Crystal	Space group	System	Theory	Remark	Atomic volume [Å³/atom]
AgAuCl6	P312, #149	+1.5% isotropic strain within the (0001) plane	r2SCAN	-	24.0
PtFe3Si4	R3, #146	-	HSE06	-	11.6
VTa2HfO8	C222, #21	at p = 12 GPa	PBEsol	-	11.7
InFe2Ti	P4/mmm, #123	90° spin spiral	r2SCAN	doubtful	15.2